Simulation summary

Ca5MgTe6 [C2/m] was studied in DFT-r2SCAN (remark: doubtful), where its mean electron effective mass equals 0.38 electron masses.

Within DFT-HSE06, NaSe [P63/mmc] is found to have a mean electron effective mass of 0.35 electron masses.

Within DFT (LDA), Ca4GeTe5 [I4] (remark: doubtful) is found to have a mean electron effective mass of 0.36 electron masses.

Within rev-vdW-DF2, In5Ga3Te2Se4S2 [Pm] is found to have a mean electron effective mass of 0.08 electron masses.

Within DFT-HSE06, a 2D form of ordered MoSe0.5Te1.5 [P2/m] (N = 2 layers) is found to have a mean electron effective mass of 0.61 electron masses.

Within DFT-PBEsol, Sr2SnO4 (distrontium stannate) [Cmce] is found to have a mean electron effective mass of 0.39 electron masses.

A 2D form of ordered Hf0.25Zr0.5Ti0.25S2 [Pm] (N = 2 layers) was studied in HISS (remark: doubtful), where its mean electron effective mass equals 0.54 electron masses.

Within DFT-PBEsol, half-Heusler IrTaGe is found to have a mean electron effective mass of 0.26 electron masses.

Sn4TiS8Se2 [C2/m] was studied in r2SCAN+D3(BJ), where its mean electron effective mass equals 1.14 electron masses.

BaCaZnN2 [I4mm] was studied in DFT-r2SCAN (remark: doubtful), where its mean electron effective mass equals 0.58 electron masses.

Al2MgSe4 [R-3m] was studied in HSE06+D3, where its mean electron effective mass equals 0.20 electron masses.

NbNa3Se4 [I-43m] was studied in DFT-r2SCAN, where its mean electron effective mass equals 0.97 electron masses.

Within SCAN+rVV10, PtHgCl6 [C2/m] is found to have a mean electron effective mass of 1.33 electron masses.

Within DFT-PBEsol, PbCs2BrI3 [Immm] is found to have a mean electron effective mass of 0.19 electron masses.

Within DFT (LDA), TiCsO6I [C2] is found to have a mean electron effective mass of 0.75 electron masses.

Within DFT-HSE06, SrPb2Se3 [Immm] (remark: doubtful) is found to have a mean electron effective mass of 0.22 electron masses.

ordered Al2Sn0.5Si0.5Se [I-4] was studied in r2SCAN-L (remark: doubtful), where its mean electron effective mass equals 0.38 electron masses.

Mg3LuSc2N3O3 [C2/m] was studied in HISS, where its mean electron effective mass equals 0.31 electron masses.

A 2D form of Au2SnF8 [P-1] (1 monolayer) was studied in DFT (LDA) (remark: doubtful), where its mean electron effective mass equals 2.47 electron masses.

Within DFT-PBEsol, Mg3Cd3Se5Te [Cm] is found to have a mean electron effective mass of 0.11 electron masses.

VTe2H [R3m] was studied in r2SCAN+D3(BJ), where its mean electron effective mass equals 0.66 electron masses.

Within vdW-DF2, CaSrSCl2 [P2/m] is found to have a mean electron effective mass of 0.76 electron masses.

Within DFT-HSE06, ordered Cs1.5Rb0.25K0.25AuP [Cm] (remark: doubtful) is found to have a mean electron effective mass of 0.44 electron masses.

BaMg2Ti2O7 [Cmm2] was studied in DFT-PBEsol (remark: doubtful), where its mean electron effective mass equals 1.15 electron masses.

Cu2BeBr4 [I-42m] was studied in DFT-PBEsol, where its mean electron effective mass equals 0.25 electron masses.

PtSnO4 [C2/m] was studied in r2SCAN+rVV10 (remark: doubtful), where its mean electron effective mass equals 2.02 electron masses.

H4NI phase III was studied in r2SCAN+SOC, where its mean electron effective mass equals 0.31 electron masses.

half-Heusler HfRhAs [F-43m] was studied in DFT-PBEsol, where its mean electron effective mass equals 0.18 electron masses.

Within DFT-r2SCAN, SrNaAs [F-43m] is found to have a mean electron effective mass of 0.20 electron masses.

AgBO2 (silver metaborate) [C2/c] was studied in rev-vdW-DF2, where its mean electron effective mass equals 0.70 electron masses.

Within DFT (LDA), a sheet of As2Se3 [P-3m1] (3 layers) is found to have a mean electron effective mass of 0.09 electron masses.

Within DFT-r2SCAN, La4Ti2N4Te3S [Amm2] (remark: doubtful) is found to have a mean electron effective mass of 0.33 electron masses.